HSE06 run on YAg2Al2 [I4/mmm] finished: near-Fermi-level density of states (DOS, window half-width ≈ 0.2 eV) = 0.371 states/eV per atom
r2SCAN run on Ni4Cu3Ag2 [Imm2] finished: near-Fermi-level density of states (DOS, window half-width ≈ 0.2 eV) = 0.903 states/eV per atom, spin polarization P close to the Fermi level = -61.17 %, maximum atom-resolved spin moment = 0.436 Bohr magnetons
vdW-DF-C09 run on Mg4LaGe3 [P4/mmm, #123] finished: near-Fermi-level density of states (DOS, window half-width ≈ 0.2 eV) = 0.345 states/eV per atom
LDA run on VPt7 [Fm-3m, #225] finished: near-Fermi-level density of states (DOS, window half-width ≈ 0.2 eV) = 1.454 states/eV per atom, spin polarization P close to the Fermi level = 27.26 %, maximum atom-resolved spin moment = 1.097 Bohr magnetons
LDA run on NiNb4 [C2/m, #12], same cell size and shape as WNb4 finished: near-Fermi-level density of states (DOS, window half-width ≈ 0.2 eV) = 1.168 states/eV per atom
r2SCAN run on ZrTaNb [P3m1, #156] finished: near-Fermi-level density of states (DOS, window half-width ≈ 0.2 eV) = 1.328 states/eV per atom, average Fermi velocity = 3.025 10⁵ m/s
PBEsol run on AuAl [P21/m], +0.5% uniaxial strain along [001] finished: near-Fermi-level density of states (DOS, window half-width ≈ 0.2 eV) = 0.231 states/eV per atom, strain energy = 0.198 meV/atom, longitudinal stress in uniaxial tension (+) or compression (−) = 0.768 GPa
vdW-DF3-opt2 run on Ni3Cu3Ga2 [Pmmm, #47], under biaxial strain of +3% in the (010) plane finished: near-Fermi-level density of states (DOS, window half-width ≈ 0.2 eV) = 0.310 states/eV per atom
PBEsol+SOC run on TiMn5Ge2 [P-4m2, #115], pressurized to 12 GPa finished: near-Fermi-level density of states (DOS, window half-width ≈ 0.2 eV) = 1.141 states/eV per atom, maximum atom-resolved spin moment = 0.636 Bohr magnetons, highest atom-resolved orbital moment m_L in absolute value = 0.010 Bohr magnetons
rVV10 run on In3Te4 [R-3m, #166], -1.6% axial strain in the [1-100] direction finished: near-Fermi-level density of states (DOS, window half-width ≈ 0.2 eV) = 0.260 states/eV per atom, strain energy = 1.326 meV/atom, longitudinal stress in uniaxial tension (+) or compression (−) = -0.822 GPa
HSE06 run on LaPd [Cmcm, #63] finished: near-Fermi-level density of states (DOS, window half-width ≈ 0.2 eV) = 0.588 states/eV per atom, average Fermi velocity = 5.749 10⁵ m/s
r2SCAN run on ZnFe2Se4 [C2/m, #12] (remark: doubtful: the cell isn't fully relaxed) finished: near-Fermi-level density of states (DOS, window half-width ≈ 0.2 eV) = 0.798 states/eV per atom, spin polarization P close to the Fermi level = -3.88 %, maximum atom-resolved spin moment = 3.447 Bohr magnetons
PBEsol run on Ca2Cr2O5 [P4/mmm], on the lattice of Ca2Ti2O5 finished: near-Fermi-level density of states (DOS, window half-width ≈ 0.2 eV) = 0.592 states/eV per atom, spin polarization P close to the Fermi level = 94.09 %, maximum atom-resolved spin moment = 2.295 Bohr magnetons
WC run on Cu2ZnSi2 [C2/m, #12], same cell size and shape as Ag2ZnSi2 finished: near-Fermi-level density of states (DOS, window half-width ≈ 0.2 eV) = 0.437 states/eV per atom
LDA run on Fe7TlN2 [P4/mmm, #123] finished: near-Fermi-level density of states (DOS, window half-width ≈ 0.2 eV) = 0.951 states/eV per atom, spin polarization P close to the Fermi level = -42.96 %, maximum atom-resolved spin moment = 2.738 Bohr magnetons
PBEsol+SOC run on CuTe [P42/mnm] finished: near-Fermi-level density of states (DOS, window half-width ≈ 0.2 eV) = 0.787 states/eV per atom
r²SCAN+D3(BJ) run on In4SSe3Te2 [R3m, #160], same cell size and shape as Sb4SSe3Te2 finished: near-Fermi-level density of states (DOS, window half-width ≈ 0.2 eV) = 0.149 states/eV per atom
LDA run on Ru3Ga2B2 [Cmmm, #65], +3.6% axial strain in the [001] direction finished: near-Fermi-level density of states (DOS, window half-width ≈ 0.2 eV) = 0.546 states/eV per atom
r²SCAN+rVV10 run on Mg4Au3In [R-3m, #166] finished: near-Fermi-level density of states (DOS, window half-width ≈ 0.2 eV) = 0.259 states/eV per atom
WC run on Li2AgIn [F-43m] finished: near-Fermi-level density of states (DOS, window half-width ≈ 0.2 eV) = 0.325 states/eV per atom, average Fermi velocity = 10.27 10⁵ m/s
OFR2 run on HfZrB4 [P6/mmm], -2% biaxial strain in the (10-10) plane finished: near-Fermi-level density of states (DOS, window half-width ≈ 0.2 eV) = 0.101 states/eV per atom, strain energy = 16.42 meV/atom, average in-plane normal stress (+ tensile, − compressive) = -13.25 GPa
r²SCAN+D3(BJ) run on Cu2CdPbSeS3 [P1] finished: near-Fermi-level density of states (DOS, window half-width ≈ 0.2 eV) = 0.288 states/eV per atom
HSE06 run on Mo2IrO6 [P-3m1, #164], pressurized to 10 GPa (remark: not the ground state) finished: near-Fermi-level density of states (DOS, window half-width ≈ 0.2 eV) = 0.116 states/eV per atom, spin polarization P close to the Fermi level = 7.44 %, maximum atom-resolved spin moment = 1.410 Bohr magnetons
WC run on CoRu2Cu [P4/mmm] finished: near-Fermi-level density of states (DOS, window half-width ≈ 0.2 eV) = 1.223 states/eV per atom, average Fermi velocity = 3.267 10⁵ m/s, spin polarization P close to the Fermi level = -12.00 %, maximum atom-resolved spin moment = 0.585 Bohr magnetons, orbital magnetic moment μ_L of the most magnetic species = 0.025 Bohr magnetons